Calculated properties

PET-OMat-S (machine-learned potential) gives ZrAl2Sn (space group Pmm2) a Hill-averaged shear modulus G$_{H}$ of 42.58 GPa, an E$_{VRH}$ of 108.3 GPa, a Poisson's ratio from the Hill-averaged bulk and shear moduli of 0.272, a longitudinal sound speed in the polycrystalline material of 5.027 km s⁻¹, a polycrystalline shear wave velocity of 2.814 km s⁻¹ and a θ$_{D}$ from elastic constants of 341.4 K.

PET-OMat-S (machine-learned potential) gives ReMnAl2Ge2 (space group P-4m2) a Hill-averaged shear modulus G$_{H}$ of 56.04 GPa, an E$_{VRH}$ of 145.6 GPa, a C11 of 191.9 GPa, a C12 of 65.11 GPa, a C13 of 82.34 GPa and a C33 of 255.8 GPa.

MACE-MPA-0 (machine-learned potential) gives BaSrAs (space group Imm2) a Hill-averaged shear modulus G$_{H}$ of 11.41 GPa and an E$_{VRH}$ of 29.91 GPa.

Stillinger-Weber (force field) predicts that Cd$_{5}$HgSe$_{5}$Te (space group P3m1) has a Hill-averaged shear modulus G$_{H}$ of 25.95 GPa, an E$_{VRH}$ of 66.44 GPa, a C11 of 85.44 GPa, a C12 of 33.57 GPa, a C13 of 30.73 GPa and a C33 of 92.38 GPa.